With PBEsol+D3, we obtain for CaBiO3 [R-3, #148] an enthalpy of formation of -2.04 eV per atom.
Calculations on Sn substituting for Al (site 2 of 2) in Al2B3As3Sb2 [C2] (1 in 10) with DFT-LDA yield a mean density of states in a window of roughly ±0.4 eV centred on E_F of 0.202 states/eV per atom.
Calculations on a neutral Zr vacancy defect (site 1 of 2) in Zr2TiNb3N6 [P3m1, #156] (48-atom host supercell, chemical potentials taken from the elemental phases) with SevenNet-0 (machine-learned potential) yield an E_form of 2.97 eV.
With SevenNet-l3i5 (machine-learned potential), we obtain for ordered Hf0.5Ti0.5NiSi0.25Ge0.75 [Cm, #8] a v_t (polycrystal) of 2.337 km/s and a θ_D from elastic constants of 312.9 K.
Calculations on CaH2 (calcium hydride) [Fm-3m, #225] with DFT (PBEsol) yield a power reflection coefficient at 589 nm of 14.12 %, a 589 nm refractive index of 2.204, a k (589 nm) of 0.001, a 193 nm refractive index of 1.901 and a k (193 nm) of 0.894.
Calculations on the (101) V8Au surface [I4/mmm, #139] (11.6 Å slab) with MS0 (remark: doubtful: it includes the strain energy of another functional's geometry) yield an E_surf of 2.77 J/m^2.
Calculations on a (110) surface slab of PtZnIn (approximately 11 Å thick, with Al on the outermost In sites) with HISS yield a calculated band gap E_g of 0.00 eV.
Calculations on CuC2NH2Br [P-1, #2] with HISS yield a calculated band gap E_g of 2.67 eV.
With optB88-vdW, we obtain for a Zr dopant on a Nb site (next to 12 Cr, 3 Nb and 1 W) in Nb3WCr8 [P3m1, #156] (substitution level 1/9) a mean density of states in a window of roughly ±0.4 eV centred on E_F of 1.233 states/eV per atom.
With DFT (PBEsol), we obtain for a Cl dopant on an O site (site 1 of 4) in SrSnO3 (strontium stannate) [C222_1, #20] (substitution level 1/24) a ΔE_sub of 2.99 eV.
With DFT (PBEsol), we obtain for the (110) Ni2CuAl surface [Pmmm, #47] (4.1 Å slab) an E_surf of 1.89 J/m^2.
With DFT (r2SCAN), we obtain for the (100) Sr2Ag2Ga surface [C2/c, #15] (15.0 Å slab) an E_surf of 0.59 J/m^2.
With hybrid DFT (HSE06), we obtain for neutral interstitial Zr in Zr2AuZn [I4/mmm, #139] (calculated in a cell of 32 atoms) a mean density of states in a window of roughly ±0.4 eV centred on E_F of 0.662 states/eV per atom.
Calculations on a 2D slab of RhClI2 [C2/m, #12] (2L) with rVV10 yield a calculated minimum direct band gap of 0.845 eV.
With DFT (PBEsol), we obtain for a (001) surface slab of Nb2VC2 (around 11 Å in thickness, indices relative to the ordered structure's axes, outermost V exchanged for Ta) an average nearest-neighbour interatomic distance of 2.045 Å, a distance between the outermost atomic planes of 10.02 Å and a distance from a substituent to the closest unsubstituted atom of the slab of 1.968 Å.
Calculations on a Zn dopant on a Ga site in ordered CuGaSe0.5Te1.5 [C2, #5] (substitution level 1/8) with SevenNet-0 (machine-learned potential) yield a ΔE_sub of -0.05 eV.
With DFT (r2SCAN), we obtain for the (11-20) surface of LiN3 (lithium azide) [R-3m, #166] (8.1 Å slab) an E_vac − E_VBM of 6.12 eV.
With hybrid DFT (HSE06), we obtain for K2CdCl4 [C2/m] an enthalpy of formation of -1.73 eV per atom.
With DFT (PBEsol), we obtain for a neutral Ga vacancy defect (site 4 of 4) in Ga4Al3AsSb6 [P1, #1] (42-atom host supercell, chemical potentials taken from the elemental phases) an E_form of 2.05 eV.
Calculations on Zn3CdO8 [R-3] with hybrid DFT (HSE06) (remark: doubtful) yield an electron effective mass m* of 1.56 mₑ.
With DFT (PBEsol), we obtain for a neutral I vacancy (site 2 of 2) in KNa2ScI6 [R3] (30-atom cell) a calculated max. energy gap near E_F of 2.662 eV and a calculated ε(lowest unoccupied) − ε(highest occupied) of 0.000 eV.
Calculations on a neutral Sb vacancy defect in ordered InP0.6Sb0.4 [C2, #5] (30-atom host supercell, chemical potentials taken from the elemental phases) with DFT (r2SCAN) yield an E_form of 2.74 eV.
With DFT (r2SCAN), we obtain for a Ga dopant on a Zn site (next to 2 Cu and 10 Zn) in CuZn8 [I4/mmm, #139] (substitution level 1/24) a lattice constant a of 8.113 Å, a cell length c of 3.794 Å, a ⟨d_NN⟩ (dopant site, 12-fold coordination) of 2.709 Å and a change in average atomic volume of 0.842 %.
With MACE-MPA-0 (machine-learned potential), we obtain for the (001) surface of TiAs (titanium arsenide) [P2_13, #198] (12.5 Å slab) an E_surf of 1.11 J/m^2.
Calculations on the (11-20) YAgAl4Ge2 surface [R-3m, #166] (4.2 Å slab) with HISS yield a WF of 4.23 eV.
With PET-OMat-S (machine-learned potential), we obtain for InGa2N2As [Imm2, #44] (remark: without LO-TO splitting) a top zone-centre optical mode of 515 1/cm.
With vdW-DF-cx, we obtain for ordered MgAs1.75P0.25 [P1, #1] (remark: doubtful: it includes the strain energy of another functional's geometry) an enthalpy of formation of -0.25 eV per atom.
With r²SCAN+SOC, we obtain for La3GeN [C2/m, #12] a mean density of states in a window of roughly ±0.4 eV centred on E_F of 0.706 states/eV per atom.
With rev-vdW-DF2, we obtain for PtSeO3 [P21/m] an electron effective mass m* of 1.44 mₑ.
With MACE-MPA-0 (machine-learned potential), we obtain for a neutral Ag vacancy defect in Ba2SrAg6 [P-31m, #162] (27-atom host supercell, chemical potentials taken from the elemental phases) an E_form of 0.64 eV.
With DFT (r2SCAN), we obtain for a neutral Ag vacancy defect (site 5 of 5) in Au3Ag12In [P4/mmm, #123] (calculated in a cell of 32 atoms) a mean density of states in a window of roughly ±0.4 eV centred on E_F of 0.269 states/eV per atom.
With DFT (r2SCAN), we obtain for the (110) Zr2Ni2GeSb surface [I-42d, #122] (6.3 Å slab) an average nearest-neighbour interatomic distance of 2.500 Å, a vertical distance between the film's topmost and bottommost nuclei of 4.671 Å and a minimum distance between any two atoms of 2.434 Å.